Calculated properties

(100)-oriented Hf₇TiO₁₆ surface (space group P1) / r²SCAN / surface energy per unit area: 1.39 J/m2
(101̄1)-oriented Ti₃TaCo₈ surface (space group R3m) / r²SCAN / surface energy per unit area: 2.53 J/m2
(010)-oriented BaB₂S₄ surface (space group Cc) / r2SCAN+rVV10 / surface energy per unit area: 0.33 J/m2
(0001)-oriented Ra₃ZnO₄ surface (space group R3̄c) / r²SCAN (remark: may be polar) / surface energy per unit area: 0.67 J/m2
(202̄1)-oriented Sr₃Ga₃Ge₂TaO₁₄ surface (space group P321) / r²SCAN / surface energy per unit area: 1.23 J/m2
(101̄3)-oriented Zn₂Zr₃O₈ surface (space group P6₃mc) / r²SCAN / surface energy per unit area: 0.98 J/m2
La2Te (space group Pnma), (201) surface / r2SCAN+rVV10 (remark: perhaps lowered by a distortion) / surface energy per unit area: 0.82 J/m2
(011)-oriented Cu₃GaTe₄ surface (space group Pmn2₁) / r2SCAN+rVV10 / surface energy per unit area: 0.51 J/m2
(210)-oriented TlBi₂O₆ surface (space group P4₂/mnm) / r²SCAN / surface energy per unit area: 0.83 J/m2
(011̄1)-oriented Ni₂GaAl₂ surface (space group P3̄m1), non-spin-polarized / r²SCAN / surface energy per unit area: 1.65 J/m2
(001)-oriented Ba₂CuS₂Br₂ surface (space group I4/mmm) / r2SCAN+rVV10 / surface energy per unit area: 0.29 J/m2
(111)-oriented tetragonal SrTiO₃ surface / r2SCAN+U / surface energy per unit area: 1.25 J/m2
(114)-oriented Zr₁₂Tl₃Sn surface (space group Pmmm) / r²SCAN / surface energy per unit area: 1.60 J/m2
(331)-oriented Fe₂VSi surface (space group Fm3̄m) / r²SCAN / surface energy per unit area: 2.63 J/m2
HfRh3 (space group Pm-3m), (110) surface / r²SCAN / surface energy per unit area: 2.51 J/m2
(010)-oriented GaAl₄Sb₅ surface (space group Imm2) / r²SCAN / surface energy per unit area: 0.60 J/m2